Calculated properties

The (110) surface plane of W<sub>2</sub>Rh<sub>3</sub>Zn (No. 123) (thickness t = 7.8 Å) was studied in r²SCAN, where its workfunction equals 4.7 eV. ordered ScBiTe<sub>0.25</sub>Se<sub>0.75</sub> (No. 107) was studied in r2SCAN+SOC (remark: doubtful: it includes the strain energy of another functional's geometry), where its alloy formation enthalpy from the P4/nmm parent compounds ScBiTe and ScBiSe equals 14.04 meV per atom. Cu<sub>3</sub>AsTe<sub>4</sub> (No. 31) was studied in GGA-PBEsol, where its bulk modulus K equals 60 GPa. The (100) surface plane of Ba<sub>4</sub>As<sub>2</sub>O (No. 107) (thickness t = 5.1 Å) was studied in SCAN+rVV10, where its EA equals 1.4 eV. Within DFT-LDA, a Cd-on-Ag substitution in CaAgZnSi<sub>2</sub> (No. 119) (1 of 5 replaced) (remark: doubtful: it includes the strain energy of another functional's geometry) is found to have a substitution energy E<sub>sub</sub> of 0.6 eV. Sr<sub>3</sub>Ni<sub>3</sub>Ga<sub>4</sub> (No. 160) was studied in r²SCAN, where its volume per atom equals 21 Å³/atom. Br substituting for O (5-fold site) in BaAl2O4 (P6322) (12.5% Br) was studied in PBEsol+D3, where its total magnetization of the cell equals 1 μ_B and its max. atomic spin moment m<sub>s</sub> equals 0.444 μ_B. Within HISS+SOC, the (10-10) surface of Ti2RuAl3 (P63/mmc) (13.2 Å film) is found to have a workfunction of 3.8 eV.